Computed values

Formula  Symmetry  Method  Mass-specific isochoric heat capacity at 298 K [J g⁻¹ K⁻¹]
Rb2Gd4Cu4S9  C2/m  r²SCAN  0.331
rhombohedral Sr2AuN  R-3m  r²SCAN  0.242
trigonal Cs2Al2Sb2O7  P-3m1  r²SCAN  0.367
orthorhombic La3GaO6  Cmc2_1  r²SCAN  0.355